Computed values

Crystal	System	Method	Remark	Ta 4f7/2 core-level shift with respect to the substrate line [eV]
bare θ-TaN(0001), ending in Ta	surface Ta atom (bonded to H and 3 N, and to C of the adsorbate; level with the adsorbate-free surface's top heavy atom) beside reacted HCOOH (split into CH2O (on Ta) and O (on Ta)), coverage 1.12 per nm²	RPBE ΔSCF on r2SCAN+rVV10 geometries	its lab check passed, but had no case like this; the surface is metastable, as it has a lower form; other products may be lower	-0.63